r2SCAN+rVV10 run on H-covered Ge(001)-2×1, neutral Sn atom on Ge's site, 1.28 nm² cell finished: mean length of the Sn atom's bonds to the host (in the top atomic layer) = 2.63 Å, mean length of the Sn atom's bonds to the host (in the second atomic layer) = 2.61 Å, mean length of the Sn atom's bonds to the host (in the third atomic layer (between the dimer rows)) = 2.60 Å, mean length of the Sn atom's bonds to the host (in the third atomic layer (under a dimer row)) = 2.58 Å, mean length of the Sn atom's bonds to the host (in the fourth atomic layer (between the dimer rows)) = 2.60 Å, mean length of the Sn atom's bonds to the host (in the fourth atomic layer (under a dimer row)) = 2.56 Å
DFT (r2SCAN) run on amorphous In-Ga-Zn oxide (In:Ga:Zn = 1:2:1), Zn atom (bonded to 4 O; to 5 O without the defect; 3.99 Å from the defect) at an O vacancy (charge +2; the missing O was bonded to 1 In and 2 Ga; nearest metals Ga at 2.1 Å, In at 2.4 Å, Ga at 2.5 Å, Ga at 3.2 Å and Ga at 3.4 Å) (remark: such values missed their lab check; a learned potential made the glass; the sign means little, as η is near 1) finished: quadrupole coupling C_Q of ⁶⁷Zn = -18.4 MHz, field-gradient asymmetry η = 0.90
rev-vdW-DF2//r2SCAN+rVV10 run on otherwise adsorbate-free Si(001)-(2×1), reaction AsH2* → AsH* + H* (decomposition of an adsorbed fragment; the group's H moves to a surface Si atom that is two bonds from its site, and its As atom bonds to a surface Si atom that is two bonds from its site) at the two atoms of one dimer (Si-AsH2 and Si-H), 2.36 nm² cell (remark: not checked against measurements; a bare dimer is flat rather than buckled in some state; its electronic state is in doubt) finished: reaction energy = -0.44 eV
B3LYP-D4/C-PCM run on F⁻-induced rupture of the Si–Si bond in the model silicon cluster SiH(SiH3)2-SiH3 in water with NH4⁺ present, 3 further explicit waters, etchant at 1 mol/L, its parts already together, associative path (remark: this method missed its lab check) finished: Gibbs energy rise at 25 °C (between the two points that set ωB97M-V's barrier) = 146.2 kJ/mol